Calculated properties

SevenNet-l3i5 (machine-learned potential) run on MgSc2SiSe6 in R-3 finished: bulk elastic modulus = 51 GPa
r2SCAN+rVV10 run on MoSn3S7Te in P3m1 finished: DOS near E_F (about ±0.4 eV) = 0.359 states/eV per atom